GGA-PBEsol run on intermetallic TiZrCrRu in P4mm (remark: without LO-TO splitting) finished: top zone-centre optical mode = 290 cm^-1
r²SCAN+D3(BJ) run on alpha-platinum dioxide in P63mc, (0001)-plane biaxial strain: -1% (remark: without LO-TO splitting) finished: top zone-centre optical mode = 611 cm^-1 [observed: unstrained PtO2 (α, P-3m1): highest zone-centre phonon = 560 cm⁻¹ (Eg, highest of Raman-active modes only, Raman scattering)]
HSE12s run on manganese aluminum germanide (Mn2AlGe) in I4mm finished: N(E) within ~0.2 eV of E_F = 0.249 states/eV per atom, mean Fermi speed = 3.878 10⁵ m/s
GGA-PBEsol run on antiperovskite Sr3SnO, +1.6% strain along the [001] axis, no transverse cell relaxation finished: lowest zone-center optical phonon frequency (negative if imaginary) = 81.06 cm^-1